DFT results

PBEsol predicts that diffusion of the Ir vacancy along the metastable form of the coincidence interface of IrAl(110) with O-terminated α-quartz SiO2(0001) (matched at 10:6 surface cells, rotated by 0°, SiO2 strained by 1.4% and -0.6%) (remark: the same calculation in r2SCAN missed its lab check; an idealized interface; the clean interface may be only metastable) has a segregation energy relative to the same defect in bulk IrAl (negative = favourable) of -0.91 eV.
r2SCAN predicts that diffusion of the Al vacancy along the Σ5 (310)[001] symmetric tilt grain boundary in CsCl-type IrAl (remark: not checked against measurements) has a segregation energy relative to the same defect in bulk IrAl (negative = favourable) of 0.46 eV.
PBEsol predicts that diffusion of the Ir vacancy along the coincidence interface of IrAl(110) with Ta-terminated WC-type TaN(0001) (surface cell ratio 9:16, misorientation 5.9°, ε1 = -0.4% and ε2 = -4.2% in TaN) (remark: the same calculation in r2SCAN missed its lab check; an idealized interface) has a segregation energy relative to the same defect in bulk IrAl (negative = favourable) of 0.82 eV.